With PBE, we obtain for TiSnSi$_2$O$_8$ (Pmmm, no. 47) an orientationally averaged effective hole mass (harmonic average) of 1.650 m_0, a G$_{Hill}$ of 117.2 GPa, a Hill Young's modulus E$_H$ of 297.0 GPa, a frequency of the highest optical mode at Γ in the computed cell of 855.8 cm^-1 and an energy relative to the ordered Immm structure of 6.331 meV atom⁻¹.
With PBEsol, we obtain for Sc$_3$AlO$_6$ (R3, no. 146) (remark: doubtful) an orientationally averaged effective hole mass (harmonic average) of 1.276 m_0.
With PBE+D4, we obtain for Ga$_2$SiO$_5$ (Pnma, no. 62) an orientationally averaged effective hole mass (harmonic average) of 3.619 m_0.
Calculations on BeGeF$_4$ (Pnma, no. 62) with LDA (remark: doubtful) yield an orientationally averaged effective hole mass (harmonic average) of 3.335 m_0.
Calculations on Ga$_3$Al$_3$PAs$_5$ (P3m1, no. 156) (at the lattice parameters of In$_3$Al$_3$PAs$_5$) with LDA yield an orientationally averaged effective hole mass (harmonic average) of 0.074 m_0, a G$_{Hill}$ of 39.77 GPa, a Hill Young's modulus E$_H$ of 92.18 GPa, a c$_{11}$ of 103.7 GPa and a c$_{12}$ of 19.63 GPa.
Calculations on AlSi$_2$TaO$_8$ (I$\bar{4}$m2, no. 119) with PBEsol yield an orientationally averaged effective hole mass (harmonic average) of 1.892 m_0.
Calculations on KCuO (I4/mmm, no. 139) with r²SCAN+D3(BJ)-ATM+SOC (remark: doubtful) yield an orientationally averaged effective hole mass (harmonic average) of 4.681 m_0.
With PBE, we obtain for ordered Sn$_{0.5}$Ge$_{0.5}$Se$_2$ (I$\bar{4}$, no. 82) ((001) plane strained biaxially by +1.5%) an orientationally averaged effective hole mass (harmonic average) of 0.520 m_0, an energy relative to the unstrained structure of 0.382 meV atom⁻¹ and a mean biaxial stress (tension positive) of 0.155 GPa.
Calculations on α-selenium monobromide with rev-vdW-DF2 (remark: doubtful) yield an orientationally averaged effective hole mass (harmonic average) of 1.336 m_0.
With PBE+D3(BJ), we obtain for In2GeSiO7 (Cm) (remark: doubtful) an orientationally averaged effective hole mass (harmonic average) of 2.324 m_0.
Calculations on Ga3Al3P5As (Pmm2) with LDA yield an orientationally averaged effective hole mass (harmonic average) of 0.246 m_0.
With PBEsol, we obtain for TiSiC$_2$ (P3m1, no. 156) (remark: doubtful) an orientationally averaged effective hole mass (harmonic average) of 4.648 m_0.